crystal  system  method  remark  ionization energy [eV]
GeBi2Te4  sheet  HSE06@PBE  doubtful  4.85
Sn₂SSe  2D slab  DFT (PBE)  -  4.47
InSbS3  sheet  DFT (PBEsol)  doubtful  5.70
SnTiHf₂S₈  2D slab  DFT (PBE)  -  6.33